First-principles data

DFT-r2SCAN gives CoPtNi2Cu4 in I4mm (remark: without LO-TO splitting) a top zone-centre optical mode of 263 cm⁻¹.

r²SCAN+D3(BJ) predicts that C18H10Cl2 in P-1 (external pressure of 4 GPa) (remark: without LO-TO splitting) has a top zone-centre optical mode of 3232 cm⁻¹.